Calculations on one Rh adatom on O/TiN(111) (θ_O = 1 ML, O on the sites of the next N layer) with r2SCAN+rVV10 (remark: an idealized termination) yield a distance to the nearest O atom (at its lowest site) of 2.12 Å, a height above the clean surface's outermost atom (at its lowest site) of 1.00 Å, a Bader charge (at its lowest site) of 0.25 e and a magnitude of its Hirshfeld spin moment (at its lowest site) of 0.00 μB.
Calculations on a single W adatom on bare α-Al2O3(0001) with r2SCAN+rVV10 yield a distance to the nearest O atom (at its lowest site) of 2.04 Å, a height above the clean surface's outermost atom (at its lowest site) of 1.35 Å, a Bader charge (at its lowest site) of 0.42 e and a magnitude of its Hirshfeld spin moment (at its lowest site) of 2.29 μB.
Calculations on a single Ru adatom on bare wurtzite ZnO(10-10) with r2SCAN+rVV10 (remark: functionals disagree on its spin) yield a distance to the nearest O atom (at the easiest hop's saddle) of 2.09 Å, a height above the clean surface's outermost atom (at the easiest hop's saddle) of 1.53 Å, a Bader charge (at the easiest hop's saddle) of 0.35 e and a magnitude of its Hirshfeld spin moment (at the easiest hop's saddle) of 3.51 μB.
Calculations on a single Ru adatom on Ru(0001) at an O coverage of 0.25 ML with r2SCAN+rVV10 (remark: the slab's magnetism may be an artefact; the added element's arrangement is assumed) yield a distance to the nearest O atom (at the easiest hop's saddle) of 2.07 Å, a height above the clean surface's outermost atom (at the easiest hop's saddle) of 0.75 Å, a Bader charge (at the easiest hop's saddle) of 0.36 e and a magnitude of its Hirshfeld spin moment (at the easiest hop's saddle) of 2.10 μB.